Relaxed structures from a DFT study of Au at the Σ5 (001) twist grain boundary in bcc Mo

They can include metastable forms and reference structures, such as a clean host or a free molecule. Learned potentials proposed many of the starting structures, and made any amorphous part.

A periodic cell (AuMo163), relaxed in r2SCAN with the first 32 atoms held:
164
Lattice="9.9636 0 0 0 9.9636 0 -1.9842 1.9842 26.1971" pbc="T T T"
Mo 8.542 0.077 0
Mo 5.398 1.915 0
Mo 3.56 5.059 0
Mo 0.416 6.897 0
Mo 2.547 2.244 0.391
Mo 6.412 4.729 0.389
Mo 7.529 7.226 0.391
Mo 1.431 9.711 0.389
Mo 3.637 0.346 1.726
Mo 0.344 1.646 1.73
Mo 8.619 5.328 1.726
Mo 5.326 6.629 1.73
Mo 7.367 2.426 1.924
Mo 4.48 3.487 1.946
Mo 1.596 4.55 1.923
Mo 2.384 7.408 1.924
Mo 9.462 8.469 1.946
Mo 6.578 9.532 1.923
Mo 4.986 2.981 24.251
Mo 1.066 5.079 24.274
Mo 3.925 5.868 24.273
Mo 0.004 7.963 24.251
Mo 6.049 10.062 24.274
Mo -1.057 10.85 24.273
Mo 1.845 2.138 24.471
Mo -1.837 3.827 24.467
Mo 6.827 7.12 24.471
Mo 3.145 8.81 24.467
Mo 6.228 4.914 25.808
Mo -1.239 6.03 25.807
Mo 1.246 9.896 25.808
Mo 3.743 11.012 25.807
Mo 8.488 0.492 3.416
Mo 5.457 1.495 3.41
Mo 2.485 2.45 3.398
Mo 9.464 3.485 3.408
Mo 6.478 4.518 3.393
Mo 3.506 5.476 3.416
Mo 0.475 6.477 3.41
Mo 7.466 7.432 3.397
Mo 4.483 8.467 3.407
Mo 1.499 9.502 3.394
Mo 3.489 0.484 4.946
Mo 0.496 1.502 4.942
Mo 8.471 5.467 4.943
Mo 5.476 6.483 4.942
Mo 7.47 2.485 4.983
Mo 4.486 3.482 4.997
Mo 1.5 4.479 4.992
Mo 2.487 7.468 4.982
Mo 9.467 8.464 5
Mo 6.482 9.461 4.992
Mo 5.478 1.489 6.546
Mo 2.493 2.487 6.548
Mo -0.492 3.479 6.543
Mo 6.476 4.479 6.534
Mo 0.496 6.471 6.543
Mo 7.474 7.466 6.543
Mo 4.488 8.462 6.541
Mo 1.492 9.464 6.535
Mo 3.492 5.47 6.552
Mo 8.472 10.453 6.555
Mo 0.501 1.489 8.093
Mo 7.482 2.482 8.106
Mo 4.488 3.471 8.15
Mo 1.499 4.488 8.15
Mo 8.467 5.469 8.095
Mo 5.484 6.469 8.097
Mo 2.495 7.465 8.103
Mo 6.478 9.467 8.148
Mo 3.483 10.458 8.104
Mo -0.497 8.453 8.156
Mo 5.476 1.495 9.674
Mo 2.5 2.524 9.703
Mo -0.476 3.473 9.68
Mo 6.467 4.466 9.661
Mo 3.494 5.446 9.697
Mo 0.5 6.461 9.665
Mo 7.478 7.497 9.69
Mo 4.504 8.463 9.66
Mo 1.475 9.471 9.668
Mo 8.458 10.41 9.703
Mo 0.5 1.496 11.146
Mo 5.509 6.455 11.147
Mo 2.562 7.571 11.134
Mo 7.568 2.532 11.17
Mo 8.386 5.405 11.162
Mo 3.379 10.38 11.19
Mo 4.628 3.341 11.377
Mo 1.366 4.653 11.374
Mo -0.298 8.282 11.4
Mo 6.276 9.651 11.363
Mo 2.425 2.759 12.709
Mo 3.582 5.282 12.687
Mo 7.429 7.685 12.681
Mo 8.504 10.19 12.679
Mo 6.524 4.762 12.99
Mo -0.428 3.053 13.1
Au 4.612 8.1 13.096
Mo 1.275 10.009 13.219
Mo 6.718 2.018 13.51
Mo -0.727 5.912 13.482
Mo 1.809 7.063 13.509
Mo 4.197 10.918 13.511
Mo 4.816 3.168 14.804
Mo 1.164 4.855 14.822
Mo -0.131 8.106 14.824
Mo 6.16 9.77 14.833
Mo 1.925 1.909 15.036
Mo 6.907 6.865 15.004
Mo 2.976 8.996 15.05
Mo -0.95 11.049 15.023
Mo 7.979 3.982 15.051
Mo 4.087 6.048 15.061
Mo 6.931 1.979 16.496
Mo -0.007 3.007 16.517
Mo 2.981 3.984 16.524
Mo 5.989 4.96 16.524
Mo -0.957 5.984 16.495
Mo 1.966 6.979 16.501
Mo 4.983 7.988 16.535
Mo 7.976 8.96 16.516
Mo 0.984 9.95 16.534
Mo 4.015 10.962 16.509
Mo 4.972 2.987 18.041
Mo 1.007 4.984 18.048
Mo -0.011 7.972 18.046
Mo 5.985 9.962 18.05
Mo 1.987 1.988 18.102
Mo 7.971 3.986 18.104
Mo 3.985 5.979 18.093
Mo 6.977 6.967 18.093
Mo 2.986 8.968 18.101
Mo -0.999 10.966 18.09
Mo 6.972 1.992 19.642
Mo -0.994 5.977 19.649
Mo 1.988 6.976 19.644
Mo 7.971 8.961 19.65
Mo -0.002 2.991 19.654
Mo 2.989 3.98 19.652
Mo 5.982 4.975 19.661
Mo 4.981 7.971 19.656
Mo 0.998 9.96 19.663
Mo 3.984 10.958 19.654
Mo 4.983 2.987 21.196
Mo 0.997 4.984 21.204
Mo 3.986 5.971 21.213
Mo 0.001 7.968 21.199
Mo 5.979 9.965 21.204
Mo -0.997 10.952 21.213
Mo 1.986 1.991 21.254
Mo 7.983 3.979 21.256
Mo 6.966 6.972 21.25
Mo 3.001 8.959 21.256
Mo 6.973 2.008 22.782
Mo 0.003 2.984 22.792
Mo 2.995 3.958 22.787
Mo 6.019 4.982 22.803
Mo -1.032 5.968 22.799
Mo 1.994 6.989 22.782
Mo 4.985 7.965 22.791
Mo 7.976 8.941 22.787
Mo 1.036 9.962 22.803
Mo 3.95 10.949 22.8

A periodic cell (AuMo163), relaxed in r2SCAN with the first 32 atoms held:
164
Lattice="9.9636 0 0 0 9.9636 0 -1.9842 1.9842 26.1971" pbc="T T T"
Mo 8.542 0.077 0
Mo 5.398 1.915 0
Mo 3.56 5.059 0
Mo 0.416 6.897 0
Mo 2.547 2.244 0.391
Mo 6.412 4.729 0.389
Mo 7.529 7.226 0.391
Mo 1.431 9.711 0.389
Mo 3.637 0.346 1.726
Mo 0.344 1.646 1.73
Mo 8.619 5.328 1.726
Mo 5.326 6.629 1.73
Mo 7.367 2.426 1.924
Mo 4.48 3.487 1.946
Mo 1.596 4.55 1.923
Mo 2.384 7.408 1.924
Mo 9.462 8.469 1.946
Mo 6.578 9.532 1.923
Mo 4.986 2.981 24.251
Mo 1.066 5.079 24.274
Mo 3.925 5.868 24.273
Mo 0.004 7.963 24.251
Mo 6.049 10.062 24.274
Mo -1.057 10.85 24.273
Mo 1.845 2.138 24.471
Mo -1.837 3.827 24.467
Mo 6.827 7.12 24.471
Mo 3.145 8.81 24.467
Mo 6.228 4.914 25.808
Mo -1.239 6.03 25.807
Mo 1.246 9.896 25.808
Mo 3.743 11.012 25.807
Mo 8.487 0.494 3.418
Mo 5.456 1.496 3.41
Mo 2.483 2.453 3.4
Mo 9.463 3.485 3.406
Mo 6.479 4.52 3.396
Mo 3.506 5.475 3.414
Mo 0.475 6.479 3.411
Mo 7.466 7.434 3.396
Mo 4.482 8.468 3.408
Mo 1.497 9.504 3.392
Mo 3.485 0.489 4.944
Mo 8.468 5.467 4.945
Mo 5.475 6.486 4.938
Mo 0.494 1.503 4.962
Mo 7.47 2.487 4.985
Mo 4.484 3.486 5
Mo 1.498 4.48 4.989
Mo 2.487 7.472 4.985
Mo 9.464 8.468 4.997
Mo 6.479 9.463 4.993
Mo 5.476 1.493 6.549
Mo -0.492 3.482 6.537
Mo 6.478 4.483 6.54
Mo 0.494 6.475 6.546
Mo 7.468 7.474 6.547
Mo 4.481 8.468 6.546
Mo 1.487 9.47 6.531
Mo 2.489 2.488 6.552
Mo 3.493 5.469 6.554
Mo 8.472 10.455 6.56
Mo 0.495 1.493 8.145
Mo 7.484 2.487 8.11
Mo 4.503 3.48 8.145
Mo 1.497 4.497 8.144
Mo 8.457 5.486 8.09
Mo 5.479 6.475 8.089
Mo 2.502 7.461 8.097
Mo -0.501 8.448 8.146
Mo 6.458 9.466 8.142
Mo 3.473 10.46 8.103
Mo -0.486 3.53 9.629
Mo 1.485 9.414 9.62
Mo 5.48 1.492 9.677
Mo 2.549 2.566 9.692
Mo 6.466 4.471 9.683
Mo 3.486 5.441 9.706
Mo 0.498 6.473 9.674
Mo 7.475 7.503 9.703
Mo 4.496 8.475 9.691
Mo 8.41 10.376 9.698
Mo 5.481 6.472 11.143
Au 0.501 1.488 11.171
Mo 7.643 2.536 11.158
Mo 8.369 5.407 11.173
Mo 2.59 7.536 11.171
Mo 3.317 10.408 11.159
Mo 4.695 3.313 11.388
Mo 1.323 4.646 11.377
Mo -0.322 8.3 11.375
Mo 6.265 9.633 11.392
Mo 2.46 2.748 12.682
Mo 3.552 5.209 12.692
Mo 7.413 7.737 12.689
Mo 8.502 10.198 12.685
Mo 6.373 4.951 13.135
Mo 4.601 7.991 13.139
Mo -0.343 3.086 13.269
Mo 1.331 9.874 13.284
Mo 6.752 2.042 13.463
Mo -0.762 5.93 13.477
Mo 1.769 7.019 13.475
Mo 4.214 10.906 13.465
Mo 4.851 3.113 14.826
Mo 1.133 4.836 14.828
Mo -0.127 8.106 14.834
Mo 6.115 9.831 14.822
Mo 1.941 1.89 15.019
Mo 7.963 3.985 15.03
Mo 4.047 6.069 15.024
Mo 6.92 6.875 15.023
Mo 3.005 8.962 15.028
Mo -0.941 11.053 15.02
Mo 6.942 1.98 16.495
Mo -0.006 3.004 16.521
Mo 2.992 3.98 16.504
Mo 5.983 4.958 16.518
Mo -0.957 5.979 16.502
Mo 1.961 6.966 16.498
Mo 4.984 7.987 16.513
Mo 7.975 8.964 16.503
Mo 1.008 9.941 16.527
Mo 4.025 10.964 16.499
Mo 4.975 2.987 18.045
Mo 1.01 4.975 18.049
Mo -0.008 7.969 18.047
Mo 5.991 9.957 18.049
Mo 1.997 1.982 18.092
Mo 7.975 3.982 18.1
Mo 3.994 5.972 18.085
Mo 6.976 6.968 18.092
Mo 2.993 8.958 18.099
Mo -0.991 10.959 18.084
Mo 6.975 1.988 19.64
Mo 2.992 3.977 19.645
Mo 1.993 6.971 19.642
Mo 7.976 8.959 19.645
Mo 3.99 10.955 19.649
Mo 0.002 2.985 19.654
Mo 5.986 4.973 19.659
Mo -0.992 5.973 19.65
Mo 4.985 7.968 19.653
Mo 1.005 9.955 19.66
Mo 4.986 2.984 21.196
Mo 1 4.981 21.203
Mo 3.988 5.968 21.209
Mo 6.97 6.97 21.249
Mo 0.004 7.966 21.196
Mo 5.982 9.963 21.204
Mo -0.993 10.95 21.21
Mo 1.988 1.988 21.251
Mo 7.985 3.977 21.254
Mo 3.004 8.958 21.254
Mo 6.976 2.007 22.78
Mo 0.004 2.982 22.79
Mo 2.997 3.957 22.785
Mo 6.02 4.98 22.802
Mo -1.03 5.966 22.798
Mo 1.994 6.987 22.781
Mo 4.986 7.964 22.79
Mo 7.978 8.939 22.785
Mo 1.039 9.961 22.802
Mo 3.953 10.948 22.798

A slab (AuMo163), relaxed in r2SCAN with the first 32 atoms held:
164
Lattice="9.9636 0 0 0 9.9636 0 0 0 38.3" pbc="T T F"
Mo 6.091 0.108 15.738
Mo 8.925 0.887 15.743
Mo 5.013 2.987 15.703
Mo 1.109 5.09 15.738
Mo 3.943 5.869 15.743
Mo 0.031 7.969 15.703
Mo 1.841 2.189 15.95
Mo 8.189 3.787 15.952
Mo 6.823 7.171 15.95
Mo 3.207 8.769 15.952
Mo 3.747 1.057 17.239
Mo 6.282 4.921 17.241
Mo 8.729 6.039 17.239
Mo 1.3 9.903 17.241
Mo 6.525 2.136 17.725
Mo 3.495 3.86 17.706
Mo 1.543 7.118 17.725
Mo 8.477 8.842 17.706
Mo 9.441 1.721 18.032
Mo 0.591 4.265 18.031
Mo 4.458 6.703 18.032
Mo 5.572 9.247 18.031
Mo 1.653 2.368 19.405
Mo 8.374 3.621 19.4
Mo 6.635 7.35 19.405
Mo 3.392 8.603 19.4
Mo 7.506 0.505 19.589
Mo 4.61 1.551 19.585
Mo 5.417 4.436 19.588
Mo 2.524 5.487 19.589
Mo 9.592 6.533 19.585
Mo 0.435 9.418 19.588
Mo 8.78 1.109 6.5
Mo 2.246 1.884 6.504
Mo 4.793 3.1 6.502
Mo 8.227 3.88 6.504
Mo 0.806 5.091 6.501
Mo 4.243 5.868 6.501
Mo 6.786 7.078 6.504
Mo 0.256 7.859 6.502
Mo 2.804 9.074 6.504
Mo 6.233 9.849 6.5
Mo 1.017 0.008 7.944
Mo 4.032 0.987 7.944
Mo 6.993 1.999 7.941
Mo 0.048 2.98 7.94
Mo 3.008 3.99 7.943
Mo 6.025 4.974 7.946
Mo 8.988 5.984 7.946
Mo 2.041 6.968 7.943
Mo 5.002 7.979 7.94
Mo 8.02 8.959 7.941
Mo 6.014 0.001 9.538
Mo 8.999 0.994 9.538
Mo 2.029 1.992 9.55
Mo 5.012 2.988 9.534
Mo 8.007 3.983 9.549
Mo 1.026 4.986 9.538
Mo 4.024 5.973 9.538
Mo 7.006 6.976 9.549
Mo 0.038 7.971 9.534
Mo 3.021 8.967 9.55
Mo 4.015 0.996 11.11
Mo 7.005 1.994 11.098
Mo 0.034 2.988 11.098
Mo 3.024 3.982 11.099
Mo 6.017 4.98 11.109
Mo 8.996 5.979 11.109
Mo 2.025 6.977 11.099
Mo 5.015 7.971 11.098
Mo 8.008 8.964 11.098
Mo 1.034 9.962 11.11
Mo 6.013 0.007 12.674
Mo 9 0.988 12.675
Mo 2.018 1.996 12.721
Mo 5.014 2.99 12.665
Mo 8.016 3.981 12.721
Mo 1.026 4.992 12.673
Mo 4.023 5.967 12.674
Mo 6.996 6.978 12.721
Mo 0.035 7.969 12.665
Mo 3.032 8.963 12.721
Mo 7.006 2.013 14.229
Mo 0.034 2.988 14.222
Mo 3.026 3.965 14.229
Mo 2.024 6.994 14.229
Mo 5.016 7.972 14.222
Mo 8.007 8.947 14.229
Mo 1.073 0.007 14.261
Mo 3.976 0.988 14.26
Mo 6.051 4.991 14.26
Mo 8.961 5.968 14.259
Mo 7.505 5.485 21.049
Mo 2.521 0.505 21.055
Mo 9.501 1.537 21.057
Mo 6.527 2.494 21.063
Mo 3.499 3.495 21.066
Mo 0.529 4.454 21.056
Mo 4.517 6.517 21.054
Mo 1.544 7.476 21.063
Mo 8.481 8.479 21.063
Mo 5.508 9.437 21.053
Mo 1.528 2.488 22.632
Mo 8.501 3.502 22.624
Mo 6.51 7.469 22.616
Mo 3.516 8.484 22.622
Mo 7.503 0.505 22.657
Mo 4.516 1.502 22.66
Mo 5.509 4.489 22.658
Mo 2.52 5.485 22.66
Mo 9.5 6.483 22.658
Mo 0.527 9.473 22.66
Mo 2.521 0.504 24.202
Mo 9.497 1.504 24.202
Mo 6.511 2.498 24.191
Mo 3.516 3.493 24.208
Mo 0.529 4.489 24.201
Mo 7.504 5.485 24.193
Mo 4.515 6.486 24.193
Mo 1.529 7.48 24.19
Mo 8.498 8.474 24.199
Mo 5.51 9.471 24.192
Mo 7.503 0.505 25.8
Mo 4.518 1.508 25.803
Mo 1.527 2.497 25.821
Mo 8.499 3.486 25.796
Mo 5.509 4.491 25.799
Mo 2.513 5.487 25.805
Mo 9.5 6.483 25.799
Mo 6.509 7.478 25.762
Mo 3.517 8.475 25.791
Mo 0.535 9.473 25.803
Mo 6.508 2.497 27.311
Mo 7.521 5.482 27.334
Mo 4.511 6.465 27.331
Mo 1.526 7.479 27.311
Mo 8.503 8.493 27.334
Mo 5.492 9.477 27.33
Mo 2.512 0.512 27.36
Mo 9.502 1.51 27.355
Mo 3.512 3.485 27.359
Mo 0.539 4.484 27.357
Mo 6.507 7.478 28.878
Mo 7.478 0.526 28.961
Mo 4.506 1.523 28.984
Mo 1.526 2.494 29.019
Mo 8.511 3.473 28.984
Mo 5.537 4.47 28.961
Mo 2.501 5.475 28.985
Mo 9.52 6.509 28.962
Mo 3.496 8.451 28.96
Mo 0.548 9.481 28.983
Mo 6.506 2.497 30.323
Mo 1.528 7.483 30.324
Mo 2.716 0.477 30.398
Mo 9.472 1.319 30.393
Mo 3.546 3.679 30.395
Mo 0.336 4.516 30.396
Mo 7.508 5.617 30.412
Mo 4.643 6.481 30.409
Mo 8.369 8.478 30.412
Mo 5.505 9.344 30.41
Mo 6.505 7.481 31.806
Au 1.526 2.498 31.912

A slab (AuMo163), relaxed in r2SCAN with the first 32 atoms held:
164
Lattice="9.9636 0 0 0 9.9636 0 0 0 38.3" pbc="T T F"
Mo 6.091 0.108 15.738
Mo 8.925 0.887 15.743
Mo 5.013 2.987 15.703
Mo 1.109 5.09 15.738
Mo 3.943 5.869 15.743
Mo 0.031 7.969 15.703
Mo 1.841 2.189 15.95
Mo 8.189 3.787 15.952
Mo 6.823 7.171 15.95
Mo 3.207 8.769 15.952
Mo 3.747 1.057 17.239
Mo 6.282 4.921 17.241
Mo 8.729 6.039 17.239
Mo 1.3 9.903 17.241
Mo 6.525 2.136 17.725
Mo 3.495 3.86 17.706
Mo 1.543 7.118 17.725
Mo 8.477 8.842 17.706
Mo 9.441 1.721 18.032
Mo 0.591 4.265 18.031
Mo 4.458 6.703 18.032
Mo 5.572 9.247 18.031
Mo 1.653 2.368 19.405
Mo 8.374 3.621 19.4
Mo 6.635 7.35 19.405
Mo 3.392 8.603 19.4
Mo 7.506 0.505 19.589
Mo 4.61 1.551 19.585
Mo 5.417 4.436 19.588
Mo 2.524 5.487 19.589
Mo 9.592 6.533 19.585
Mo 0.435 9.418 19.588
Au 5.989 9.944 6.283
Mo 8.877 0.948 6.538
Mo 2.019 2.152 6.55
Mo 5.051 2.848 6.541
Mo 8.143 4.189 6.513
Mo 0.83 4.894 6.507
Mo 0.235 7.897 6.526
Mo 4.037 5.941 6.562
Mo 6.965 7.009 6.557
Mo 3.025 9.019 6.554
Mo 1.029 0.01 7.889
Mo 3.986 1.023 7.932
Mo 7.02 2.007 7.925
Mo 0.018 2.969 7.936
Mo 3.032 3.998 7.925
Mo 6.002 4.984 7.902
Mo 2.051 6.974 7.933
Mo 4.99 7.928 7.918
Mo 8.038 8.96 7.919
Mo 8.998 6.019 7.963
Mo 6.002 0.002 9.519
Mo 8.999 0.988 9.547
Mo 5.016 2.988 9.545
Mo 7.999 3.993 9.548
Mo 0.05 7.988 9.545
Mo 2.016 1.995 9.566
Mo 1.03 4.988 9.552
Mo 4.03 5.966 9.569
Mo 7.003 6.985 9.57
Mo 3.027 8.969 9.565
Mo 1.033 0.004 11.094
Mo 4.016 0.999 11.101
Mo 7.008 1.991 11.084
Mo 0.021 2.989 11.095
Mo 3.026 3.978 11.095
Mo 6.017 4.979 11.098
Mo 8.995 5.993 11.114
Mo 2.034 6.98 11.098
Mo 5.014 7.973 11.089
Mo 8.005 8.968 11.085
Mo 6.012 0.013 12.655
Mo 9.004 0.99 12.679
Mo 2.016 2 12.722
Mo 5.013 2.993 12.668
Mo 8.016 3.982 12.718
Mo 1.028 4.995 12.676
Mo 4.022 5.971 12.681
Mo 6.997 6.978 12.727
Mo 0.034 7.974 12.663
Mo 3.032 8.964 12.726
Mo 7.006 2.012 14.223
Mo 0.034 2.992 14.22
Mo 3.025 3.966 14.227
Mo 2.024 6.995 14.23
Mo 5.016 7.975 14.218
Mo 8.008 8.948 14.223
Mo 1.07 0.01 14.254
Mo 3.98 0.99 14.255
Mo 6.053 4.99 14.255
Mo 8.959 5.97 14.258
Mo 2.523 0.504 21.051
Mo 9.501 1.537 21.055
Mo 6.527 2.494 21.066
Mo 3.5 3.496 21.064
Mo 0.528 4.455 21.055
Mo 7.505 5.486 21.051
Mo 4.519 6.519 21.054
Mo 1.545 7.475 21.066
Mo 8.482 8.478 21.064
Mo 5.51 9.437 21.055
Mo 1.528 2.488 22.621
Mo 8.499 3.503 22.622
Mo 6.51 7.47 22.621
Mo 3.518 8.485 22.622
Mo 7.503 0.505 22.658
Mo 4.518 1.502 22.659
Mo 5.509 4.49 22.658
Mo 2.522 5.487 22.658
Mo 9.499 6.484 22.659
Mo 0.527 9.472 22.658
Mo 2.521 0.503 24.197
Mo 9.497 1.506 24.197
Mo 6.511 2.498 24.196
Mo 3.518 3.491 24.203
Mo 0.531 4.49 24.196
Mo 7.503 5.485 24.197
Mo 4.515 6.488 24.197
Mo 1.53 7.48 24.196
Mo 8.5 8.473 24.203
Mo 5.513 9.472 24.196
Mo 7.502 0.508 25.804
Mo 4.522 1.503 25.803
Mo 1.528 2.497 25.782
Mo 8.497 3.492 25.796
Mo 5.512 4.489 25.803
Mo 2.52 5.49 25.804
Mo 9.504 6.485 25.803
Mo 6.51 7.479 25.782
Mo 3.515 8.474 25.796
Mo 0.53 9.471 25.803
Mo 2.522 0.495 27.345
Mo 9.487 1.502 27.342
Mo 6.509 2.498 27.317
Mo 3.529 3.493 27.345
Mo 0.53 4.501 27.341
Mo 7.503 5.477 27.345
Mo 4.505 6.484 27.342
Mo 1.527 7.479 27.317
Mo 8.511 8.475 27.345
Mo 5.512 9.483 27.341
Mo 1.526 2.497 28.899
Mo 6.508 7.478 28.899
Mo 7.484 0.514 28.982
Mo 4.525 1.522 28.984
Mo 8.493 3.476 28.983
Mo 5.532 4.481 28.982
Mo 2.502 5.496 28.982
Mo 9.507 6.504 28.984
Mo 3.511 8.457 28.983
Mo 0.55 9.463 28.982
Mo 6.51 2.5 30.324
Mo 1.528 7.481 30.324
Mo 2.536 0.636 30.422
Mo 9.626 1.488 30.421
Mo 3.388 3.509 30.424
Mo 0.516 4.362 30.42
Mo 7.517 5.618 30.422
Mo 4.644 6.47 30.421
Mo 8.37 8.491 30.424
Mo 5.497 9.344 30.42
Mo 1.526 2.5 31.806
Mo 6.507 7.482 31.806

A slab (AuMo163), relaxed in r2SCAN with the first 32 atoms held:
164
Lattice="9.9636 0 0 0 9.9636 0 0 0 38.3" pbc="T T F"
Mo 6.091 0.108 15.738
Mo 8.925 0.887 15.743
Mo 5.013 2.987 15.703
Mo 1.109 5.09 15.738
Mo 3.943 5.869 15.743
Mo 0.031 7.969 15.703
Mo 1.841 2.189 15.95
Mo 8.189 3.787 15.952
Mo 6.823 7.171 15.95
Mo 3.207 8.769 15.952
Mo 3.747 1.057 17.239
Mo 6.282 4.921 17.241
Mo 8.729 6.039 17.239
Mo 1.3 9.903 17.241
Mo 6.525 2.136 17.725
Mo 3.495 3.86 17.706
Mo 1.543 7.118 17.725
Mo 8.477 8.842 17.706
Mo 9.441 1.721 18.032
Mo 0.591 4.265 18.031
Mo 4.458 6.703 18.032
Mo 5.572 9.247 18.031
Mo 1.653 2.368 19.405
Mo 8.374 3.621 19.4
Mo 6.635 7.35 19.405
Mo 3.392 8.603 19.4
Mo 7.506 0.505 19.589
Mo 4.61 1.551 19.585
Mo 5.417 4.436 19.588
Mo 2.524 5.487 19.589
Mo 9.592 6.533 19.585
Mo 0.435 9.418 19.588
Au 2.033 2.023 6.287
Mo 9.122 1.038 6.541
Mo 1.065 5.014 6.55
Mo 7.125 7.152 6.512
Mo 9.875 7.733 6.506
Mo 2.986 9.115 6.539
Mo 6.042 9.779 6.529
Mo 4.951 2.953 6.555
Mo 7.887 3.99 6.553
Mo 4.061 5.987 6.561
Mo 4.045 0.974 7.93
Mo 7.001 1.995 7.888
Mo 9.95 3.005 7.909
Mo 3.052 4.029 7.925
Mo 6.002 4.979 7.926
Mo 2.036 6.979 7.898
Mo 5.003 7.961 7.928
Mo 8.029 8.994 7.945
Mo 1.021 9.953 7.93
Mo 8.992 5.938 7.958
Mo 6.019 0.005 9.546
Mo 9.007 1.006 9.549
Mo 2.031 2.005 9.531
Mo 5.013 2.99 9.55
Mo 0.041 7.962 9.531
Mo 7.986 3.972 9.571
Mo 1.03 4.98 9.556
Mo 4.016 5.984 9.567
Mo 7.007 6.975 9.56
Mo 3.022 8.968 9.558
Mo 1.035 0.006 11.095
Mo 4.011 0.998 11.1
Mo 7.005 1.993 11.084
Mo 0.033 2.989 11.085
Mo 3.024 3.986 11.089
Mo 6.01 4.981 11.107
Mo 8.998 5.969 11.113
Mo 2.025 6.983 11.086
Mo 5.015 7.979 11.095
Mo 8.02 8.968 11.096
Mo 6.011 0.008 12.673
Mo 9.002 0.988 12.678
Mo 2.017 1.996 12.7
Mo 5.016 2.991 12.669
Mo 8.015 3.979 12.723
Mo 1.027 4.994 12.679
Mo 4.019 5.969 12.68
Mo 6.998 6.979 12.723
Mo 0.031 7.972 12.66
Mo 3.033 8.963 12.724
Mo 7.007 2.011 14.224
Mo 0.035 2.99 14.215
Mo 3.025 3.964 14.224
Mo 2.024 6.995 14.224
Mo 5.016 7.971 14.22
Mo 8.008 8.947 14.227
Mo 1.071 0.01 14.252
Mo 3.977 0.987 14.253
Mo 6.053 4.989 14.259
Mo 8.961 5.969 14.259
Mo 2.523 0.504 21.051
Mo 9.501 1.536 21.055
Mo 6.527 2.494 21.066
Mo 3.5 3.496 21.064
Mo 0.528 4.455 21.054
Mo 7.505 5.486 21.051
Mo 4.519 6.518 21.054
Mo 1.545 7.475 21.066
Mo 8.482 8.478 21.064
Mo 5.51 9.437 21.054
Mo 1.528 2.488 22.621
Mo 8.5 3.503 22.622
Mo 6.51 7.47 22.621
Mo 3.518 8.485 22.622
Mo 7.503 0.505 22.658
Mo 4.517 1.502 22.658
Mo 5.509 4.49 22.658
Mo 2.522 5.487 22.658
Mo 9.499 6.484 22.658
Mo 0.527 9.472 22.658
Mo 2.521 0.503 24.197
Mo 9.497 1.506 24.197
Mo 6.511 2.498 24.196
Mo 3.518 3.491 24.202
Mo 0.531 4.49 24.196
Mo 7.503 5.485 24.197
Mo 4.515 6.488 24.196
Mo 1.53 7.48 24.196
Mo 8.5 8.473 24.203
Mo 5.513 9.472 24.196
Mo 7.502 0.508 25.804
Mo 4.522 1.503 25.803
Mo 1.528 2.497 25.782
Mo 8.497 3.492 25.795
Mo 5.512 4.489 25.802
Mo 2.52 5.49 25.804
Mo 9.504 6.485 25.803
Mo 6.51 7.479 25.782
Mo 3.515 8.474 25.795
Mo 0.53 9.471 25.802
Mo 2.522 0.495 27.344
Mo 9.487 1.502 27.342
Mo 6.509 2.498 27.317
Mo 3.529 3.493 27.345
Mo 0.53 4.501 27.341
Mo 7.503 5.477 27.344
Mo 4.505 6.484 27.342
Mo 1.527 7.48 27.317
Mo 8.511 8.475 27.345
Mo 5.512 9.483 27.341
Mo 1.526 2.497 28.899
Mo 6.508 7.478 28.899
Mo 7.484 0.514 28.982
Mo 4.525 1.522 28.984
Mo 8.492 3.476 28.982
Mo 5.531 4.482 28.982
Mo 2.502 5.496 28.982
Mo 9.507 6.504 28.984
Mo 3.511 8.457 28.983
Mo 0.55 9.463 28.982
Mo 6.51 2.5 30.324
Mo 1.528 7.482 30.324
Mo 2.536 0.635 30.422
Mo 9.626 1.488 30.421
Mo 3.388 3.509 30.423
Mo 0.515 4.362 30.42
Mo 7.517 5.617 30.422
Mo 4.644 6.47 30.421
Mo 8.37 8.491 30.423
Mo 5.497 9.343 30.42
Mo 1.526 2.5 31.806
Mo 6.507 7.481 31.805
